First-principles data

With r²SCAN+U, we obtain for Mn3Fe2NbP6O24 in P1 an E_form of -2.4 eV/atom.

With DFT (r2SCAN), we obtain for Ga4Ag2Y3 in C2/m a plasma frequency ω_p of 3.40 eV, a square root of the mean-square Fermi velocity of 4.85 ×10⁵ m/s, an interconnect figure of merit ρλ of 21.9 ×10⁻¹⁶ Ω m², a minimum plasma frequency of 2.81 eV, a maximum plasma frequency of 4.00 eV and a product of bulk resistivity and mean free path (ρ_0λ) along the optimal axis of 15.5 ×10⁻¹⁶ Ω m².